When SrZn2Ge2 in I4/mmm is calculated with r2SCAN, the solar absorptivity of a planar surface is 48 %, the −ε′/ε″ (532 nm) is 0.00, the reflectance R at λ = 532 nm is 50 %, the luminous transmittance in daylight (10 nm film) is 20 % and the difference in reflectivity between polarization directions at a wavelength of 532 nm is 13 points.

We ran r2SCAN on AcPO4 in P6_222 and found that its total magnetic moment per atom is 0.00 μB per atom.

When NaNbN2 in Fd-3m is calculated with r2SCAN+rVV10, the electron density-of-states effective mass is 0.23 m_e, the effective electron mass mn* in the direction of lowest mass is 0.16 m_e, the heaviest principal electron mass is 0.16 m_e, the splitting between the lowest and next conduction bands at the conduction band minimum is 0.00 eV, the hole DOS mass is 4.44 m_e and the hole effective mass in the lightest direction is 1.23 m_e.

When BaOs2B2 in I4/mmm is calculated with r2SCAN+rVV10, the formation energy per atom is -0.23 eV/atom.